{"formula": "adsorbed SiCl3N(CH3)2 on silicon-terminated MoSi2(10-11) (hexagonal polymorph)", "xc": "r2SCAN+rVV10//rev-vdW-DF2", "remark": "the same calculation in rev-vdW-DF2 missed its lab check on binding energies", "harmonic free energy of adsorption at 10 Pa (200 °C) [eV]": 0.67, "harmonic free energy of adsorption at 10 Pa (300 °C) [eV]": 0.93, "harmonic free energy of adsorption at 10 Pa (400 °C) [eV]": 1.19}
{"formula": "Al(CH3)3/Al3Sc(111) with mixed Al/Sc termination", "xc": "r2SCAN+rVV10//rev-vdW-DF2", "remark": "the same calculation in rev-vdW-DF2 missed its lab check on binding energies", "harmonic free energy of adsorption at 10 Pa (200 °C) [eV]": 0.18, "harmonic free energy of adsorption at 10 Pa (300 °C) [eV]": 0.45, "harmonic free energy of adsorption at 10 Pa (400 °C) [eV]": 0.72}
{"formula": "Ni(tmeda)Cl2 adsorbed on Ni-terminated δ-Ni2Si(100) (axes b < a < c)", "case": "tmeda: tetramethylethylenediamine", "xc": "optB88-vdW//rev-vdW-DF2", "remark": "the same calculation in rev-vdW-DF2 missed its lab check on binding energies", "harmonic free energy of adsorption at 10 Pa (200 °C) [eV]": -1.30, "harmonic free energy of adsorption at 10 Pa (300 °C) [eV]": -1.02, "harmonic free energy of adsorption at 10 Pa (400 °C) [eV]": -0.74}
{"formula": "CH3NCCH2 adsorbed on Sc/Si-terminated ScSi(010) (axes c < a < b)", "xc": "optB88-vdW//rev-vdW-DF2", "remark": "the same calculation in rev-vdW-DF2 missed its lab check on binding energies", "harmonic free energy of adsorption at 10 Pa (200 °C) [eV]": -1.41, "harmonic free energy of adsorption at 10 Pa (300 °C) [eV]": -1.13, "harmonic free energy of adsorption at 10 Pa (400 °C) [eV]": -0.84}
{"formula": "NO adsorbed on the Mo (321) facet", "xc": "optB88-vdW//rev-vdW-DF2", "remark": "the same calculation in rev-vdW-DF2 missed its lab check on binding energies; some starts fell apart, so it may be short-lived", "harmonic free energy of adsorption at 10 Pa (200 °C) [eV]": -2.33, "harmonic free energy of adsorption at 10 Pa (300 °C) [eV]": -2.08, "harmonic free energy of adsorption at 10 Pa (400 °C) [eV]": -1.82}
{"formula": "NO adsorbed on Si-terminated NiSi2(111)", "xc": "rev-vdW-DF2", "remark": "this method missed its lab check on binding energies; the surface itself rearranges", "harmonic free energy of adsorption at 10 Pa (200 °C) [eV]": -0.35, "harmonic free energy of adsorption at 10 Pa (300 °C) [eV]": -0.09, "harmonic free energy of adsorption at 10 Pa (400 °C) [eV]": 0.17}
{"formula": "Al(CH2CHCH2)Cl2/IrAl(110) with mixed Al/Ir termination", "xc": "r2SCAN+rVV10//rev-vdW-DF2", "remark": "the same calculation in rev-vdW-DF2 missed its lab check on binding energies", "harmonic free energy of adsorption at 10 Pa (200 °C) [eV]": -1.76, "harmonic free energy of adsorption at 10 Pa (300 °C) [eV]": -1.45, "harmonic free energy of adsorption at 10 Pa (400 °C) [eV]": -1.14}
{"formula": "H2 adsorbate on the Si termination of HfSi(210) (axis convention b < c < a)", "xc": "r2SCAN+rVV10//rev-vdW-DF2", "remark": "the same calculation in rev-vdW-DF2 missed its lab check on binding energies", "harmonic free energy of adsorption at 10 Pa (200 °C) [eV]": 0.53, "harmonic free energy of adsorption at 10 Pa (300 °C) [eV]": 0.72, "harmonic free energy of adsorption at 10 Pa (400 °C) [eV]": 0.91}
{"formula": "Si2Cl6 adsorbed on Si-terminated ZrSi2(021) (axes c < a < b)", "xc": "optB88-vdW//rev-vdW-DF2", "remark": "the same calculation in rev-vdW-DF2 missed its lab check on binding energies", "harmonic free energy of adsorption at 10 Pa (200 °C) [eV]": 0.62, "harmonic free energy of adsorption at 10 Pa (300 °C) [eV]": 0.88, "harmonic free energy of adsorption at 10 Pa (400 °C) [eV]": 1.13}
{"formula": "TiBr4 adsorbed on Al-terminated Al3Ti(110)", "xc": "r2SCAN+rVV10//rev-vdW-DF2", "remark": "the same calculation in rev-vdW-DF2 missed its lab check on binding energies; may include the slab's own magnetism; the program warned about an electronic state", "harmonic free energy of adsorption at 10 Pa (200 °C) [eV]": -1.11, "harmonic free energy of adsorption at 10 Pa (300 °C) [eV]": -0.84, "harmonic free energy of adsorption at 10 Pa (400 °C) [eV]": -0.57}
{"formula": "RuF5 adsorbed on Al-terminated RuAl(100)", "xc": "r2SCAN+rVV10//rev-vdW-DF2", "remark": "the same calculation in rev-vdW-DF2 missed its lab check on binding energies", "harmonic free energy of adsorption at 10 Pa (200 °C) [eV]": -7.74, "harmonic free energy of adsorption at 10 Pa (300 °C) [eV]": -7.45, "harmonic free energy of adsorption at 10 Pa (400 °C) [eV]": -7.16}
{"formula": "N(CH3)3 adsorbed on Al/Rh-terminated RhAl(110)", "xc": "optB88-vdW//rev-vdW-DF2", "remark": "the same calculation in rev-vdW-DF2 missed its lab check on binding energies", "harmonic free energy of adsorption at 10 Pa (200 °C) [eV]": 0.16, "harmonic free energy of adsorption at 10 Pa (300 °C) [eV]": 0.41, "harmonic free energy of adsorption at 10 Pa (400 °C) [eV]": 0.65}
{"formula": "CpH adsorbed on Si-terminated IrSi(011) (axes b < a < c)", "xc": "optB88-vdW//rev-vdW-DF2", "remark": "the same calculation in rev-vdW-DF2 missed its lab check on binding energies", "harmonic free energy of adsorption at 10 Pa (200 °C) [eV]": -0.29, "harmonic free energy of adsorption at 10 Pa (300 °C) [eV]": 0.00, "harmonic free energy of adsorption at 10 Pa (400 °C) [eV]": 0.29}
{"formula": "surface-bound SiBr3CH3 on silicon-terminated tetragonal WSi2(112)", "xc": "rev-vdW-DF2", "remark": "this method missed its lab check on binding energies", "harmonic free energy of adsorption at 10 Pa (200 °C) [eV]": 0.78, "harmonic free energy of adsorption at 10 Pa (300 °C) [eV]": 1.03, "harmonic free energy of adsorption at 10 Pa (400 °C) [eV]": 1.29}
{"formula": "PF3 adsorbed on Si-terminated CoSi2(111)", "xc": "r2SCAN+rVV10//rev-vdW-DF2", "remark": "the same calculation in rev-vdW-DF2 missed its lab check on binding energies", "harmonic free energy of adsorption at 10 Pa (200 °C) [eV]": -0.38, "harmonic free energy of adsorption at 10 Pa (300 °C) [eV]": -0.12, "harmonic free energy of adsorption at 10 Pa (400 °C) [eV]": 0.13}
{"formula": "SiF3I adsorbed on Si/Ti-terminated C54-TiSi2(131) (axes a < b < c)", "xc": "rev-vdW-DF2", "remark": "this method missed its lab check on binding energies", "harmonic free energy of adsorption at 10 Pa (200 °C) [eV]": 0.36, "harmonic free energy of adsorption at 10 Pa (300 °C) [eV]": 0.60, "harmonic free energy of adsorption at 10 Pa (400 °C) [eV]": 0.84}